Calculated properties

We ran rev-vdW-DF2 on the reaction AlH(CH3)2* → Al(CH3)2* + H* on Al/Co-terminated CoAl(110) precovered with 14.3 Al per nm² (0.91 nm² cell) and found that its Al–H distance in the transition state, breaking bond is 2.67 angstrom, its magnitude of the imaginary frequency at the transition state in the rigid-slab approximation is 92 cm-1, its q_ads(TS), net Bader charge is -0.48 e and its ZPE correction to Ea,fwd is -0.04 eV. When the reaction cyclo[C(CH2CH3)CH2CH2CH2CH2]* → cyclo[C(CH2CH3)CH2CH2CH2CH]* + H* on Rh(100) is calculated with r2SCAN+rVV10//rev-vdW-DF2 (remark: the same calculation in rev-vdW-DF2 missed its lab check), the forward barrier Ea,fwd, referenced to the adsorbed reactant is 0.05 eV. We ran LAK on r2SCAN geometries on an O atom (bonded to 1 In, 1 Ga and 1 Zn; 3.28 Å from the defect) at an O vacancy (charge 0; the missing O was bonded to 2 In, 1 Ga and 1 Zn; nearest metals Zn at 1.5 Å, Ga at 1.6 Å, In at 2.7 Å, In at 2.7 Å and Zn at 3.2 Å) in amorphous In-Ga-Zn oxide (In:Ga:Zn = 2:1:2) (remark: such values missed their lab check; a learned potential made the glass; the sign means little, as η is near 1) and found that its ¹⁷O quadrupolar coupling constant C_Q is -4.03 MHz. When a surface Hf atom (bonded to 6 O, and to O of the adsorbate; 1.1 Å below the adsorbate-free surface's top heavy atom) beside the adsorbed product of the step O-HfCl3* + H2O → O-HfCl2(OH)* + HCl (earlier: HfCl4 binds at O-H and loses Cl as HCl) on hydroxylated (001) surface of monoclinic HfO2 with 7.6 bridging OH groups per nm² (coverage 0.95 per nm²) is calculated with r2SCAN ΔSCF on r2SCAN+rVV10 geometries (remark: its lab check passed, but had no case like this; its calibration, in a metal, may not carry over; the product may have lower forms; less sure for a transition metal in a compound), the Hf 4f7/2 core-level binding energy (CLBE, from the surface's pre-adsorption vacuum level, aligned to one measured peak) is 21.65 eV. When ferroelectric orthorhombic (Pca2_1) HfO2(111) sandwiched between short-circuited Ag(111) electrodes (6 cation planes thick, fcc Ag strained to fit the film, abrupt single-domain model, polarization counted from cubic fluorite) is calculated with TASK on r2SCAN+rVV10 geometries (remark: the same calculation in r2SCAN+rVV10 missed its lab check; the electrode is strained by up to 7.0%; an electrode reconstructed; includes any change in the interface's bonding), the ΔΦB for electrons (P away from electrode − P toward electrode) is 0.64 eV. We ran DFT (r2SCAN) on an O atom (bonded to 3 In and 1 Ga; 3.52 Å from the defect) at interstitial H (charge +1; as a hydroxyl; nearest metals Ga at 2.4 Å, Ga at 2.6 Å, Ga at 2.8 Å, In at 3.1 Å and Zn at 3.1 Å) in amorphous In-Ga-Zn oxide (In:Ga:Zn = 2:1:1) (remark: such values missed their lab check; a learned potential made the glass) and found that its ¹⁷O quadrupolar coupling constant C_Q is -2.83 MHz and its ηQ is 0.88. We ran RPBE//r2SCAN+rVV10 on the etch step *AlF + HCl(g) → *AlF-Cl + H (on 1 N), where Cl is shared with Al (HCl splitting its H-Cl bond) on AlN(0001) with ¾ ML of F (1 ML = one per top Al) (at a site with one Al that starts bonded to F at 1.67, N at 1.91, N at 1.93 and N at 1.93 Å, 1.00 nm² cell) (remark: not checked against measurements; a higher saddle may lie on the way; a lower path may exist; the molecule first splits at other atoms; the polar slab has an unscreened field; the product isn't quite the equation's; the saddle covers only a later part of the step; the saddle covers only part of the step) and found that its reverse activation energy from an intermediate is 1.01 eV. We ran r2SCAN+rVV10 on C2H6/Ge(100)-(2×1) with OH and H on opposite ends of each dimer and every OH on the same side of the row (coverage 0.78 per nm², intact) and found that its net atoms-in-molecules (Bader) charge on the adsorbate is -0.01 e and its change in vacuum level on adsorption is -0.05 eV. We ran LAK on r2SCAN geometries on an In atom (bonded to 5 O; to 6 O without the defect; 2.62 Å from the defect) at an O vacancy (charge +2; the missing O was bonded to 1 In, 1 Ga and 2 Zn; nearest metals Zn at 2.2 Å, Ga at 2.3 Å, Zn at 2.4 Å, In at 2.6 Å and Zn at 3.4 Å) in amorphous In-Ga-Zn oxide (In:Ga:Zn = 2:1:3) (remark: such values missed their lab check, which had only other elements; a learned potential made the glass) and found that its nuclear quadrupole interaction constant C_Q(¹¹⁵In) is 189 MHz. We ran hybrid DFT (HSE06) on a tungsten substitutional on magnesium (WMg) in magnesium zinc selenide MgZnSe2 [P-4m2, No. 115] (an ordered alloy) and found that its W–Se nearest-neighbour bond length for charge 0 is 2.52 angstrom and its off-center displacement of W (charge state 0) is 0.27 angstrom. We ran r2SCAN ΔSCF on HSE06 geometries on an Al atom (bonded to 3 N at 1.86 to 1.90 Å and 1 Se at 2.38 Å; bonded to the added Se; 1.0 Å into the Al0.25Ga0.75N from the interface at the metal face (0001) of Al0.25Ga0.75N) at an N dangling bond (backed by two Si and one Al) with Se in place of the N (charge +2; 1.4 Å into the amorphous Si3N4 from the interface at the metal face (0001) of Al0.25Ga0.75N) in a stack of slab of Al0.25Ga0.75N with Si3N4-covered polar faces (remark: atoms' shifts narrowly missed their lab check; one small model of the interface; includes a wider rearrangement of the stack; its carriers may lie in a trap of the stack's own; a bond of the stack has broken; the frozen core made Al's shifts 12% off in test molecules) and found that its EB(Al 2p) − ⟨EB⟩(Al 2p inside defect-free Al0.25Ga0.75N) is 0.76 eV. We ran LC-ωPBE-D3(BJ)/SMD//B3LYP-D4 on the Si-Si cleavage step of a-Si etching by aqueous OH⁻ (modeled at SiH2-SiH2 in the ring cluster SiH2(SiH2)4) (3 further explicit waters, etchant at 1 mol/L, associative path) (remark: this method missed its lab check) and found that its overall free-energy barrier ΔG‡ (25 °C, largest climb from the reactants or any earlier minimum) is 68.8 kJ/mol and its per-bond log10 TST rate (rate in s⁻¹) for 1 M etchant at T = 25 °C is 0.7. When a regular Hf atom (as a self-trapping site) near the interface of HfO2/SiO2 on Si0.75Ge0.25(001) strained to Si (0.7 Å into the amorphous SiO2 from interface 2, the first interface of SiO2 with HfO2, at a site bonded to 5 O, Fermi level at the VBM of Si0.75Ge0.25) is calculated with HISS (remark: one site in one model; not checked against measurements), the formation energy of the 0 charge state from the as-built neutral site is 0.00 eV and the formation energy of the -1 charge state from the as-built neutral site is 1.56 eV. We ran hybrid DFT (HSE06) on hydrogen interstitial defect in a-In-Ge-O, In/Ge = 5/1 (155-atom sample no. 2, Fermi level at the conduction band minimum, against ½H2) (remark: a learned potential made the glass; not checked against measurements; includes a lasting rearrangement of the glass) and found that its ΔEf of OH adjacent to two trapped electrons at its lowest-energy site (q = -1) is 0.05 eV. We ran LAK on r2SCAN geometries on a Ga atom (bonded to 4 O at 1.85 to 1.93 Å) in amorphous indium gallium zinc oxide with an atomic ratio of In:Ga:Zn = 1:4:1 (defect-free, quenched sample 8) (remark: such values missed their lab check; a learned potential made the glass) and found that its gallium-71 quadrupolar coupling C_Q is 14.0 MHz. When a 6-layer stack of BN in Ab Bc Ca Bc Ca Ab stacking (sites lettered from the bottom, anions in capitals) is calculated with HSE06-D3(BJ) on r2SCAN+rVV10 geometries (remark: not checked against measurements), the electrostatic potential offset between vacuum plateaus (top minus bottom) is 345.0 mV and the out-of-plane 2D polarization (positive upward) is 3.055 pC/m. We ran DFT (PBEsol) on the band of the umbrella of CH3 bonded to N (mixed with the antisymmetric deformation of CH3 bonded to N; 10 modes per cell) at the reacting site after the step Ta(NMe2)5 → Ta(NMe2)4* + NMe2* on bare Ru(0001) (1.0 nm² cell) (remark: such values missed their lab check in r2SCAN+rVV10; another conformer than in r2SCAN+rVV10; the product may have lower forms) and found that its intensity-weighted band center in the harmonic approximation is 1364 cm-1. When a platinum substitutional on barium (PtBa) in tetragonal barium titanate [P4mm, No. 99] (with the pure elements as reservoirs) is calculated with hybrid DFT (HSE06) (remark: the perfect host is probably unstable at 0 K; not converged with the cell's size; an unsure finite-size correction; a hybrid suits this metal reservoir poorly; not checked against measurements), the formation energy at the VBM for charge state +6 is 1.89 eV. We ran HSE06 on r2SCAN geometries on a Ga atom (bonded to 4 O; 3.27 Å from the defect) at an O vacancy holding one H (charge +1; as H on metal; the missing O was bonded to 2 In, 1 Ga and 1 Zn; nearest metals Ga at 1.8 Å, Zn at 2.1 Å, In at 2.2 Å, In at 2.5 Å and In at 3.4 Å) in amorphous indium gallium zinc oxide with an atomic ratio of In:Ga:Zn = 3:2:1 (remark: such values missed their lab check; a learned potential made the glass) and found that its gallium-71 quadrupolar coupling C_Q is 11.8 MHz. We ran r2SCAN+rVV10 on the ligand transfer F* + CCl4 → Cl* + CFCl3, which hands Cl to a top Zr atom (originally bonded to 5 F and 3 O) on fluorinated monoclinic ZrO2(-111), with 18.0 F per nm² (1.33 nm² cell) (remark: this method missed its lab check on barriers; other bonds change too; the product has a lower form; the saddle may be that of another motion; the starting site has a lower form; the surface is metastable, as it has a lower form) and found that its overall barrier height with desorption, max(Ej − Ei) for state j after state i is 1.40 eV. When Hf on In's site next to interstitial F in bixbyite In2O3 [Ia-3] (charge +1, spin 1/2, on the In site with 6 O at a mean 2.19 Å, about C1 symmetry, nucleus: In with 6 O at 2.11 to 2.24 Å, 4.61 Å from the atom with the most spin) is calculated with DD-PBE0 on HSE06 geometries (remark: a lower, rearranged state exists; the isotropic part lacks core polarization), the Fermi contact hyperfine parameter a of ¹¹⁵In is -24.8 MHz and the ¹¹⁵In dipolar hyperfine coupling T (A∥ = A_iso + 2T) is 1.36 MHz. We ran DFT (r2SCAN) on a near-interface C dangling bond with three Si back-bonds at Al2O3/4H-SiC(0001) (0.9 Å into the 4H-SiC from interface 2, the C face, (000-1), of 4H-SiC against Al2O3, total charge 0, reaction: C-H + H′2 → C-H′ + HH′) (remark: one path at one site in one model; the same calculation in HSE06 missed its lab check) and found that its initial-state energy EIS referenced to the isolated neutral passivated dangling bond and H2(g) is 0.57 eV, its TS energy vs. isolated neutral passivated site + H2(g) is 2.07 eV and its EFS relative to isolated neutral passivated site + H2(g) is 0.56 eV. When an arsenic substitutional on nitrogen paired with a hydrogen interstitial defect (As_N–H_i) in wurtzite gallium nitride [P63mc, No. 186] (charge 0, spin 1/2, about Cs symmetry, nucleus: N with 4 Ga at 1.94 to 1.95 Å, 4.82 Å from the atom with the most spin, mean of 2 alike) is calculated with PBEsol on HSE06 geometries (remark: this charge is never the stable one), the ¹⁴N isotropic hyperfine coupling constant is 6.05 MHz, the ¹⁴N anisotropic hyperfine constant b (A∥ = a + 2b) is 0.18 MHz, the ¹⁴N quadrupole coupling constant e²qQ/h is -0.11 MHz and the net spin within the atom's Voronoi cell is 0.007 electrons. We ran DFT (r2SCAN) on cadmium sulfide [F-43m, No. 216] (in shear on (111) along [11-2], other stresses relaxed) and found that its min. Cd-S distance at max. stress (neighbors defined at zero strain) is 2.55 angstrom and its d_max(Cd–S) at peak stress over pairs that are neighbors at zero strain is 2.60 angstrom.